Within PET-MAD-S 1.6 (machine-learned potential), W7Ir (space group Pm-3) is found to have a shear modulus (Hill average) of 123.4 GPa, a Young's modulus (Hill average) of 319.2 GPa, an elastic constant C11 of 475.9 GPa, an elastic constant C12 of 147.4 GPa, an elastic constant C44 of 101.8 GPa and a Poisson's ratio (Hill average) of 0.293.
When Cr (Pm-3n) is measured, a = 4.588 Å (Cr3Si type) and the density is 7.152 g/cm³ (Cr3Si type). cubic Cr (space group Pm3̄n) was studied in r²SCAN, where its lattice constant a equals 4.509 Å, its density equals 7.537 g/cm³, its mean distance to the nearest neighbour equals 2.321 Å and its mean distance from Cr to its 12 nearest neighbours equals 2.577 Å.
rhombohedral Ge₂MnSe₄ (space group R3̄m) was studied in PBEsol+DMFT, where its largest lasting moment of a d shell in the paramagnet equals 3.851 μB and its largest instantaneous moment of a d shell equals 3.985 μB.
Y6ZnGeN8 (space group P-42m) was studied in r²SCAN, where its mean electron effective mass equals 0.29 m_e.
Within HSE, VCu3 (space group Pm-3m) is found to have a density of states within about 0.2 eV of the Fermi level of 0.266 states/eV per atom, a spin polarisation near the Fermi level of -24.39 % and a largest spin moment on one atom of 2.766 μB.
Within PBEsol+SOC, tetragonal ordered Hf₀.₅Ti₀.₅Li (space group P4mm) (at the lattice parameters of HfTiAg₂) is found to have a density of states within about 0.2 eV of the Fermi level of 0.873 states/eV per atom and a mean Fermi velocity of 2.903 10⁵ m/s.
Within SOGGA11, beta-Nb₂C is found to have a volume of 14 Å³/atom.
Within optB86b-vdW, YHfPtPd (space group F-43m) is found to have a calculated band gap of 0.0 eV.
tetragonal aluminum ruthenium arsenide (AlRuAs) (space group P4/nmm) was studied in r²SCAN, where its resistivity from phonons at 300 K (in the basal plane) equals 68.43 μΩ cm, its resistivity from phonons at 300 K (along c) equals 27.79 μΩ cm, its electron-phonon coupling constant λ equals 0.333 and its electrons' mean free path at 300 K equals 7.678 nm.
Within r²SCAN, GaAl2P3 (space group Immm) is found to have a density of 3.672 g/cm³, a mean distance to the nearest neighbour of 2.520 Å, a lattice constant a of 3.589 Å, a lattice constant b of 5.053 Å, a lattice constant c of 10.80 Å and a mean distance from the P site to its 6 nearest neighbours of 2.537 Å.
In the lab, As2Se3 (amorphous) shows an optical gap of 1.8 eV (bulk glass). Within mBJ, trigonal As₂Se₃ (space group P3̄m1) is found to have a calculated band gap of 0.9 eV.
orthorhombic Hf₂TiCoV₄Ge₄ (space group Amm2) (external pressure of 5 GPa) was studied in PET-OMat-S (machine-learned potential) (remark: without LO-TO splitting), where its highest zone-center phonon frequency equals 330 cm-1.